near-interface Ge vacancy in SiO2/Si0.75Ge0.25(001) (Si0.75Ge0.25 pseudomorphic to Si), 0.5 Å from interface 1 on the Si0.75Ge0.25 side, at a site with 1 Ge and 3 Si nearest neighbours; HSE06 (remark: one site in one model; one charge is only metastable; includes a wider rearrangement of the stack; this method missed its lab check); transition level above valence band of Si0.75Ge0.25 (0/-1) 1.60 eV; transition level below conduction band of Si0.75Ge0.25 (0/-1) -0.69 eV; transition level above valence band of amorphous SiO2 (0/-1) 5.35 eV; transition level below conduction band of amorphous SiO2 (0/-1) 2.12 eV
•Si≡(Ge,O,Si) dangling bond near the interface of the HfO2/SiO2/Si0.75Ge0.25(001) stack with the Si0.75Ge0.25 strained to Si, distance into Si0.75Ge0.25 from interface 1: 0.6 Å (upper (001) face of Si0.75Ge0.25, SiO2 overlayer); r2SCAN (remark: one site in one model; the same calculation in HSE06 failed its lab check on Si and SiC); transition level above valence band of Si0.75Ge0.25 (+1/0) 0.00 eV